First-principles data

Formula & Space group & Case & Method & Work function Φ [eV] \\
\hline
(0001) ScMn$_{6}$Ge$_{6}$ surface & P6/mmm & terminated by half a plane of Ge, with Ge beneath & r²SCAN & 5.02 \\
YMg11Pd & C2/m & (001) surface, ending in YMg2 over 2 Mg & r²SCAN & 3.49 \\